When AgScTe2 [R3m] is calculated with r2SCAN+rVV10 and r2SCAN, the frequency of the most intense IR-active phonon is 168 1/cm, the IR intensity of the most intense mode is 1130 km/mol, the sum of IR intensities is 1353 km/mol and the highest polar LO phonon frequency is 259 1/cm.